Calculated properties

NaNCO (R3m), (11-20) surface plane, 3.5 Å film / PBEsol (remark: doubtful: it includes the strain energy of another functional's geometry) / surface energy: 0.18 J/m2
PtNiCuZn (Pmm2), (110) surface plane, 4.3 Å film / PET-OMat-S (machine-learned potential) / surface energy: 1.33 J/m2
Ta2NbGe6 (C222), (001) surface, 13.6 Å film / PBE / surface energy: 1.76 J/m2
delta-AuSn, (10-10) surface plane, 15.3 Å film / r2SCAN (remark: doubtful: it includes the strain energy of another functional's geometry) / surface energy: 0.59 J/m2
InAlO3 (C2/m), (100) surface plane, 6.3 Å film / PBE (remark: doubtful: it includes the strain energy of another functional's geometry) / surface energy: 0.34 J/m2
Ge3SSeTe (Cm), (010) surface, 6.0 Å film / PBE / surface energy: 0.29 J/m2
SrCaPt2Cd (Imm2), (010) surface plane, 11.7 Å film / PBEsol / surface energy: 1.01 J/m2
TaWO4 (Cmmm), (010) surface, 3.5 Å film / PBE / surface energy: 1.32 J/m2